oxygen interstitial (O_i) in amorphous Ga-Zn oxide with Ga:Zn = 1:2, at a site where it rests at charge 0 as a peroxide ion, with O bonded to Zn at 1.97 Å, Zn at 2.04 Å, Zn at 2.20 Å, and O bonded to Zn at 2.01 Å, Ga at 2.20 Å, Zn at 2.50 Å by DD-PBE0 (remark: a learned potential made the glass; not checked against measurements, and a related check on crystals missed; a single hole may be bound too weakly; one site in one model) -> effective correlation energy U -0.95 eV
S_O near the amorphous HfO2/MoS2 monolayer heterointerface, 1.4 Å into the amorphous HfO2 from interface 2, at a site bonded to 3 Hf by HISS (remark: one site in one model; a nearby site is lower; a lower state of another sort isn't counted; includes a wider rearrangement of the stack; not converged with the cell's size; an unsure charge correction; its depth differs with its charge; the same calculation in HSE06 missed its lab check) -> effective correlation energy U (charge +4) 1.18 eV
C on Si's site near the interface of SiO2 on 4H-SiC(1-100), 2.1 Å into the 4H-SiC from interface 2, at a site bonded to 4 C by r2SCAN (remark: one site in one model; the same calculation in HSE06 missed its lab check) -> effective correlation energy U (charge 0) 4.03 eV
gallium vacancy near the interface of SiO2 with the two polar faces of GaN, 5.9 Å into the GaN from interface 1, the Ga face, (0001), of GaN against SiO2, at a site bonded to 4 N by HSE06 (remark: one site in one model; the defect moves or rebonds away from this site; a broken-symmetry spin state; this method missed its lab check) -> effective correlation energy U (charge +1) -0.27 eV
V_Ge near the interface of a pseudomorphic Ge film on Si(001), 5.1 Å into the Ge from interface 1, at a site bonded to 4 Ge by HSE06 (remark: one site in one model; this method missed its lab check) -> effective correlation energy U (charge -1) 0.21 eV
V_O defect in the interface region of a-La2O3 on a-HfO2, 1.5 Å into the amorphous La2O3 from interface 2, at a site bonded to 1 Hf + 2 La by HISS (remark: one site in one model; a lower structure may be missing; the same calculation in HSE06 missed its lab check) -> effective correlation energy U (charge +1) 0.22 eV
an O vacancy near the interface of Al2O3 on Ge(001), 0.6 Å into the amorphous Al2O3 from interface 2, the lower (001) face of Ge against Al2O3, at a site bonded to 1 Al + 2 Ge by HSE06 (remark: one site in one model; includes a wider rearrangement of the stack; not converged with the cell's size; this method missed its lab check) -> effective correlation energy U (charge -1) -1.32 eV
V_O defect in the interface region of a-HfO2 on a-Al2O3, 1.9 Å into the amorphous Al2O3 from interface 1, at a site bonded to 3 Al by HISS (remark: one site in one model; not converged with the cell's size; a lower structure may be missing; the same calculation in HSE06 missed its lab check) -> effective correlation energy U (charge +1) -0.81 eV
substitutional N on the O site in amorphous Ga-Zn-O (Ga:Zn = 5:1), mean over 11 sites with 3 Ga around the replaced O by HSE06 (remark: a learned potential made the glass; not checked against measurements, and a related check on crystals missed; a single hole may be bound too weakly) -> effective correlation energy U 0.04 eV
C dangling bond with three C back-bonds near the SiO2-on-diamond(111) interface, 0.9 Å into the diamond from interface 1 by TASK (remark: one site in one model; the same calculation in HSE06 failed its lab check on Si and SiC) -> effective correlation energy U (charge 0) 2.96 eV
O vacancy near the interface of HfO2 on SiO2 on Si(001), 0.4 Å into the amorphous SiO2 from interface 3, the second interface of SiO2 with HfO2, at a site bonded to 2 Hf + 1 Si by r2SCAN (remark: one site in one model; not converged with the cell's size; the same calculation in HSE06 missed its lab check) -> effective correlation energy U (charge +1) -2.31 eV
N on Si's site near the interface of pseudomorphic Si0.75Ge0.25 on Si(001), 2.4 Å into the Si from interface 1, at a site bonded to 4 Si by r2SCAN (remark: one site in one model; the same calculation in HSE06 missed its lab check) -> effective correlation energy U (charge 0) 0.54 eV
interstitial O defect in the near-interface region of an Al2O3/4H-SiC(0001) stack, 0.4 Å into the amorphous Al2O3 from interface 2, the C face, (000-1), of 4H-SiC against Al2O3, bonded to 1 C + 2 Si at charge +2, bonded to 1 Al + 1 C at charge -2 by HSE06 (remark: one site in one model; its depth differs with its charge; this method missed its lab check) -> effective correlation energy U (charge +1) -1.27 eV
a Si vacancy near the interface of Al2O3 on Si(001), 8.6 Å into the Si from interface 2, the lower (001) face of Si against Al2O3, at a site bonded to 4 Si by r2SCAN (remark: one site in one model; a nearby site is lower; a lower state of another sort isn't counted; a broken-symmetry spin state; the same calculation in HSE06 missed its lab check) -> effective correlation energy U (charge +1) 0.44 eV
Si_Hf defect near the interface between amorphous HfO2 and the amorphous InGaZn4O7 beneath it, 2.5 Å into the amorphous HfO2 from interface 1, at a site bonded to 7 O by HISS (remark: one site in one model; includes a wider rearrangement of the stack; involves a charge at which the stack's own anions bond to each other; not converged with the cell's size; the same calculation in HSE06 missed its lab check) -> effective correlation energy U (charge +1) -0.55 eV
near-interfacial V_Si center in a Si4O5N2-on-Si(001) stack, 3.3 Å into the Si from interface 2, at a site bonded to 4 Si by r2SCAN (remark: one site in one model; includes a wider rearrangement of the stack; the carrier is trapped on other atoms nearby; its rebonding leaves an atom further out short of a bond; not converged with the cell's size; a broken-symmetry spin state; the same calculation in HSE06 missed its lab check) -> effective correlation energy U (charge +1) 0.45 eV, effective correlation energy U (charge 0) 0.75 eV, effective correlation energy U (charge -1) 0.08 eV, effective correlation energy U (charge -2) 0.66 eV